Calculations on Y₂RuCu (space group Fm-3m, #225) with DFT (r2SCAN) yield a K_0 of 98 GPa.
With r2SCAN+U, we obtain for CuNbWO₆ (space group R3, #146) a K_0 of 127 GPa.
Calculations on Mg₃Cu₂ (space group P4₁32, #213) with DFT (LDA) yield a K_0 of 76 GPa.
Calculations on K₃LuF₆ (space group Ia-3, #206) with DFT (r2SCAN) yield a K_0 of 34 GPa.
Calculations on ZnGa₂GeAs₄ (space group I-4, #82) with DFT (r2SCAN) yield a K_0 of 71 GPa.
With DFT (r2SCAN), we obtain for Ga₁₂O₁₇ (space group C2/m, #12) a K_0 of 118 GPa.
With DFT (r2SCAN), we obtain for NaNb4C3S2 (space group P-3m1) a K_0 of 167 GPa.
Calculations on YSc₃Pt₄Sb₄ (space group P-43m, #215) with r2SCAN+rVV10 yield a K_0 of 123 GPa.
With r2SCAN+rVV10, we obtain for Rb₂Sc₅MgIr₈Ge₂ (space group I4/mmm, #139) a K_0 of 62 GPa.
With DFT (r2SCAN), we obtain for Hf3Ge2SiO12 (space group C2/c) a K_0 of 244 GPa.
Calculations on Bi₁₄SnTcAs₈S₁₂ (space group Pm, #6) with DFT (r2SCAN) yield a K_0 of 28 GPa.
Calculations on MgIn₃As₃Te (space group R3m, #160) with r2SCAN+rVV10 yield a K_0 of 54 GPa.
With r2SCAN+rVV10, we obtain for GaB₄As₅ (space group I-4m2, #119) a K_0 of 124 GPa.
With r2SCAN+rVV10, we obtain for Gd3Sc2Al3O12 (space group Ia-3d) a K_0 of 174 GPa. When it is measured, the bulk modulus is 191.6 GPa (garnet).
With DFT (r2SCAN), we obtain for MgCu₃ (space group R-3m, #166) a K_0 of 111 GPa.
Calculations on La₄C₉ (space group R3c, #161) with r2SCAN+rVV10 yield a K_0 of 101 GPa.
Calculations on LiSiB6 (space group Cmce) with DFT (r2SCAN) yield a K_0 of 169 GPa.
With DFT (r2SCAN), we obtain for GdGaAl₂₂Ge₆O₄₈ (space group P1, #1) a K_0 of 191 GPa.
With DFT (r2SCAN), we obtain for LiMg₂Zn₃Be₃ScSe₁₀ (space group Pm, #6) a K_0 of 57 GPa.
With DFT (r2SCAN), we obtain for Ir₆BeZnGa₄ (space group P4mm, #99) a K_0 of 250 GPa.
Calculations on Li4Ta3Mo4Re3N16 (space group Amm2) with DFT-PBEsol yield a K_0 of 259 GPa.
Calculations on olivine-type lithium iron(II) arsenate with r2SCAN+U yield a K_0 of 90 GPa.
With DFT (r2SCAN), we obtain for CsRuRh₃GeAs₂ (space group Cmmm, #65) a K_0 of 61 GPa.
With DFT (r2SCAN), we obtain for AgCr₂As₂S₄ (space group P3m1, #156) a K_0 of 57 GPa.
With DFT (r2SCAN), we obtain for In₈W₇Se₁₅S₇ (space group R3, #146) a K_0 of 25 GPa.
Calculations on V4B11 (space group P6/mmm) with DFT (r2SCAN) yield a K_0 of 264 GPa.
With DFT (r2SCAN), we obtain for Ag₃Mg₂AsO₆ (space group C2/m, #12) a K_0 of 133 GPa.
With DFT-PBEsol, we obtain for LaWSbO6 (space group P212121) a K_0 of 53 GPa.
With r2SCAN+D4, we obtain for BiCdO2Cl (space group P21/m) a K_0 of 55 GPa.
Calculations on K₂Ag₂PdTe₃ (space group P-4m2, #115) with DFT (r2SCAN) yield a K_0 of 29 GPa.
With r2SCAN+rVV10, we obtain for HgIn₂Se₂S₂ (space group F-43m, #216) a K_0 of 68 GPa.
Calculations on WMoO₆ (space group P2₁/c, #14) with r2SCAN+rVV10 yield a K_0 of 48 GPa.